Computed values

PtAl (space group P3m1, #156) by PBEsol → formation energy from the elements -0.57 eV atom⁻¹; vs measured: PtAl (P213): formation enthalpy -47.95 kcal/mol (298 K)
Lu₂TiO₅ (space group Cmcm, #63) by PBEsol → formation energy from the elements -3.41 eV atom⁻¹
Cs₂Na₂HfTe₄ (space group C222, #21) by LDA → formation energy from the elements -0.95 eV atom⁻¹
Cr₂WNi₉ (space group P-3m1, #164) by PBEsol → formation energy from the elements -0.01 eV atom⁻¹
WRuAg2 (space group I-4m2) by revTPSS (remark: doubtful: it includes the strain energy of another functional's geometry) → formation energy from the elements 0.57 eV atom⁻¹
HfMoC (space group Fmmm, #69) by PBEsol → formation energy from the elements -0.07 eV atom⁻¹
La6Zn4AlSi (space group I4/mmm) by OFR2 (remark: doubtful: it includes the strain energy of another functional's geometry) → formation energy from the elements -0.36 eV atom⁻¹
ordered Ba₀.₂Ca₀.₈O (space group C2/m, #12) by r²SCAN+D3(BJ) (remark: doubtful: it includes the strain energy of another functional's geometry) → formation energy from the elements -3.13 eV atom⁻¹